{"formula": "GaAl₂B₂N₅", "sg": "R3m, no. 160", "case": "-1.5% equibiaxial strain in (0001)", "xc": "GGA-PBEsol", "frequency of the lowest Γ-point optical mode (negative values denote imaginary frequencies) [cm-1]": 112.7, "isotropic average of the lattice thermal conductivity tensor at 300 K [W/(m K)]": 18.74, "phonon thermal conductivity κ_ph in the plane normal to c at 300 K [W/(m K)]": 20.23, "directionally averaged lattice thermal conductivity at 300 K without isotope scattering [W/(m K)]": 19.00}
{"formula": "InAlPSb", "sg": "Pmm2", "case": "at 3 GPa", "xc": "PBEsol on HSE06 bands + SOC", "isotropically averaged electron mobility μ_e at 300 K [cm²/(V s)]": 894.5, "μ_h (300 K, directional average) [cm²/(V s)]": 541.5}
{"formula": "CaLa2GeN", "sg": "P4/mmm", "xc": "TM", "formation energy per atom [eV atom⁻¹]": -1.0}
{"formula": "HfRhPt", "sg": "P63/mmc", "xc": "PET-MAD-S 1.6 (machine-learned potential)", "cell volume per atom [A^3/atom]": 16}
{"formula": "ordered Cd₀.₅Zn₀.₅Te", "sg": "Pmm2, no. 25", "xc": "PET-OMat-S (machine-learned potential)", "cell volume per atom [A^3/atom]": 33}
{"formula": "Cs3As", "sg": "Fm-3m", "xc": "AM05", "formation energy per atom [eV atom⁻¹]": -0.4}
{"formula": "ordered MgCdSnSe₂.₅S₀.₅", "sg": "Cm, no. 8", "xc": "PET-OMat-S (machine-learned potential)", "bulk modulus K [GPa]": 55}
{"formula": "Ge-III", "xc": "r2SCAN meta-GGA", "remark": "without LO-TO splitting", "highest-frequency Γ mode without LO–TO splitting [cm-1]": 288, "experiment": "Ge (diamond type, Fd-3m): highest zone-centre phonon = 301 cm⁻¹ (Raman scattering)"}
{"formula": "Fe2P2O7", "sg": "C2/m", "xc": "r2SCAN meta-GGA", "remark": "doubtful: the run may have ended in a false, metastable or unconverged electronic or spin state", "frequency of the lowest Γ-point optical mode (negative values denote imaginary frequencies) [cm-1]": -1043}
{"formula": "Co₄Mn₃Fe", "sg": "Im3̄m, no. 229", "xc": "r2SCAN meta-GGA", "mean density of states in a window of roughly ±0.2 eV centred on E_F [states/eV per atom]": 0.616, "spin polarisation near the Fermi level [%]": 66.92, "maximum local spin moment [μ_B]": 3.072}
{"formula": "Al₂CO", "sg": "P4̄m2, no. 115", "xc": "GGA-PBEsol", "formation energy per atom [eV atom⁻¹]": -1.3}
{"formula": "Zr4NiCu", "sg": "P4/mmm", "xc": "LAK", "theoretical electronic band gap [eV]": 0.0}
{"formula": "Ta₂Al₃", "sg": "P4/m, no. 83", "xc": "DFT-LDA", "mean density of states in a window of roughly ±0.2 eV centred on E_F [states/eV per atom]": 0.459}
{"formula": "NaYSeTe", "sg": "I2₁2₁2₁, no. 24", "case": "-1.6% equibiaxial strain in (001)", "xc": "PET-MAD-S 1.6 (machine-learned potential)", "energy relative to the unstrained structure [meV/atom]": 2.911, "mean in-plane stress (negative in compression) [GPa]": -0.737}
{"formula": "TiNbGaAl", "sg": "Pmmm, no. 47", "xc": "vdW-DF-cx", "formation energy per atom [eV atom⁻¹]": -0.4}
{"formula": "MnCo3Ga4", "sg": "P4/mmm", "xc": "DFT-LDA", "mean density of states in a window of roughly ±0.2 eV centred on E_F [states/eV per atom]": 0.577, "spin polarisation near the Fermi level [%]": 0.67, "maximum local spin moment [μ_B]": 2.416}
{"formula": "MoRh₂Cu", "sg": "Pmmm, no. 47", "xc": "r2SCAN meta-GGA", "theoretical electronic band gap [eV]": 0.0}
{"formula": "AgZnAsS4", "sg": "I-4", "xc": "SevenNet-l3i5 (machine-learned potential)", "second-order elastic constant C44 [GPa]": 18.24, "ν_VRH": 0.277, "longitudinal wave speed c_L in a polycrystal [km s⁻¹]": 3.441, "polycrystalline transverse sound velocity [km s⁻¹]": 1.910, "elastic Debye temperature θ_D [K]": 224.7}
{"formula": "SrCu", "sg": "R-3m", "case": "-2% uniaxial strain along [0001]", "xc": "SevenNet-l3i5 (machine-learned potential)", "remark": "without LO-TO splitting", "highest-frequency Γ mode without LO–TO splitting [cm-1]": 197}
{"formula": "SrRuIrO6", "sg": "P312", "xc": "HSE06 hybrid DFT", "remark": "doubtful: it includes the strain energy of another functional's geometry", "formation energy per atom [eV atom⁻¹]": -1.4}
{"formula": "HfZr₂N₃", "sg": "P6̄m2, no. 187", "case": "in the HfNb₂N₃ lattice", "xc": "HSE12s", "theoretical electronic band gap [eV]": 0.0}
{"formula": "Ta5Ru", "sg": "C2/m", "case": "-1.5% uniaxial strain along [010]", "xc": "r2SCAN meta-GGA", "longest center-to-vertex distance in the Ta coordination polyhedron [Å]": 3.329, "mean transverse strain ε_trans [%]": 0.552}
{"formula": "Ca4Zn", "sg": "I4/mmm", "xc": "PET-OMAD-S (machine-learned potential)", "remark": "without LO-TO splitting", "highest-frequency Γ mode without LO–TO splitting [cm-1]": 172}
{"formula": "KLiPdCl₆", "sg": "P312, no. 149", "xc": "GGA-PBEsol", "theoretical direct gap E_g,dir [eV]": 1.582}